Formula & Space group & Functional & Calculated band gap [eV] & measured \\
\hline
Mn2 O6 Zr1 & P42/mnm, No. 136 & hybrid DFT (HSE06) & 2.02 & - \\
C2 Sr1 & Pa-3, No. 205 & r2SCAN+rVV10 & 3.56 & - \\
In1 La3 O6 & P21/c, No. 14 & DFT (r2SCAN) & 4.53 & - \\
Ba2 Mg3 O5 & Pmmn, No. 59 & DFT (r2SCAN) & 3.38 & - \\
Nb2V5Cu3 & Amm2 & DFT (r2SCAN) & 0.00 & - \\
ScGaSiO5 & P4mm & DFT (r2SCAN) & 2.13 & - \\
As2 Be1 O8 Si1 & P-4, No. 81 & hybrid DFT (HSE06) & 6.31 & - \\
Fe4 Ge1 Sn1 V2 & P4/mmm, No. 123 & DFT (r2SCAN) & 0.00 & - \\
Mo1 Ti3 & R-3m, No. 166 & DFT (r2SCAN) & 0.00 & - \\
hexagonal FeSe & P63/mmc & r2SCAN+rVV10 & 0.00 & - \\
Ag2 F1 O1 & Pbam, No. 55 & DFT (r2SCAN) & 0.15 & - \\
Ir1 Ni1 Pd1 Ru1 Y1 Zn1 & Cm, No. 8 & DFT (r2SCAN) & 0.00 & - \\
YGePo & P-3m1 & DFT (r2SCAN) & 0.00 & - \\
Hf2 N2 O1 & P1, No. 1 & hybrid DFT (HSE06) & 3.10 & - \\
Ir6 Mn1 W5 & Pmm2, No. 25 & DFT (r2SCAN) & 0.00 & - \\
Ti2GeWN6 & P-1 & DFT (r2SCAN) & 0.00 & - \\
As3 Ba2 K1 Mn2 & Cmcm, No. 63 & hybrid DFT (HSE06) & 1.27 & - \\
AgScS2 & C2 & hybrid DFT (HSE06) & 1.93 & - \\
CrTiN & P4/nmm & DFT (r2SCAN) & 0.00 & - \\
Ge1 Hf1 O6 Zn2 & R3, No. 146 & DFT (r2SCAN) & 3.78 & - \\
Al2 Se3 & P2/m, No. 10 & r2SCAN+rVV10 & 1.94 & Al2 Se3 (α): band gap = 3.1 eV \\
Ga2 Ta1 Te5 & Amm2, No. 38 & r2SCAN+rVV10 & 0.00 & - \\
As2 La1 Li3 & P-3m1, No. 164 & r2SCAN+rVV10 & 0.77 & - \\
Na2CoFeO6 & C2/m & hybrid DFT (HSE06) & 0.00 & - \\
Nb1 P5 Ti3 & P21/m, No. 11 & r2SCAN+rVV10 & 0.00 & - \\
Co2 Ge1 La2 Si1 & P4mm, No. 99 & DFT (r2SCAN) & 0.00 & - \\
Al1 Sb3 Sn3 & Pnma, No. 62 & r2SCAN+rVV10 & 0.00 & - \\
Al6 Ca10 N30 Si13 & P1, No. 1 & hybrid DFT (HSE06) & 3.06 & - \\
Li1 N2 O6 Rb1 & I-42d, No. 122 & evGW0 & 8.71 & - \\
Bi6IrO12 & R-3 & hybrid DFT (HSE06) & 1.48 & - \\
KGaO2 & I-42d & hybrid DFT (HSE06) & 4.82 & - \\
Mo1 O4 Sr2 & I4/mmm, No. 139 & hybrid DFT (HSE06) & 1.27 & - \\